DFT results

Cd2Sn2PSb3 (space group C2), In substituting for Sn, 1 in 8
functional: DFT (r2SCAN)
substitution energy: -0.05 eV

TiRh<sub>5</sub>As (space group P4/mmm)
functional: DFT (r2SCAN)
density of states within about 0.4 eV of the Fermi level: 0.742 states/eV per atom

rhodium(III) fluoride (RhF<sub>3</sub>) (space group Fd-3m), oxygen substituting for fluorine, substituted fraction x = 1/24
functional: hybrid DFT (HSE06)
calculated widest gap near the Fermi level: 2.508 eV
calculated gap between filled and empty levels: 2.508 eV
net spin moment of the cell: 1 μB
largest spin moment on one atom: 0.556 μB

(100) Zr<sub>2</sub>AuC surface (space group Cmcm), film thickness 8.1 Å
functional: DFT (r2SCAN)
mean distance to the nearest neighbour: 2.358 Å
distance between the film's outermost nuclei: 6.699 Å
shortest distance between two atoms: 2.152 Å

dicalcium stannate (Ca<sub>2</sub>SnO<sub>4</sub>) (space group Imma), indium substituting for tin, substituted fraction x = 1/4
functional: DFT (r2SCAN)
substitution energy: 2.45 eV

(11-20) BaBi<sub>2</sub>O<sub>6</sub> surface (space group P-31m), film thickness 8.4 Å
functional: DFT (PBEsol)
ionization energy: 6.96 eV

ordered CaMg<sub>0.5</sub>Zn<sub>1.5</sub> (space group P6<sub>3</sub>/mmc), copper substituting for magnesium, substituted fraction x = 1/6
functional: DFT (r2SCAN)
substitution energy: 0.08 eV

Mg<sub>2</sub>VI<sub>6</sub> (space group P-1), sulfur substituting for iodine (next to 3 Mg), substituted fraction x = 1/24
functional: PET-OMat-S (machine-learned potential)
remark: doubtful: it includes the strain energy of another functional's geometry
substitution energy: 0.26 eV